| Crystal | Space group | System | Theory | Remark | Result |
|---|---|---|---|---|---|
| RbYOTe | Pmm2 | -0.75% biaxial strain in the (001) plane | DFT (PBE) | - | E(ε) − E(0) 0.418 meV/atom; mean biaxial stress (tension positive) -0.265 GPa |
| Mn$_3$CoNi$_4$ | Cmmm | - | DFT (PBE) | doubtful | net magnetization 1.84 Bohr magnetons per atom |
| Sn2Al | I4/mmm | -3% uniaxial strain along [110] | DFT (PBEsol) | - | average DOS within approximately ±0.2 eV of the Fermi level 0.534 states/eV per atom |
| Al$_2$BN$_3$ | - | 2D sheet, -1% biaxial strain in its plane | DFT (PBE) | - | calculated direct band gap 3.283 eV |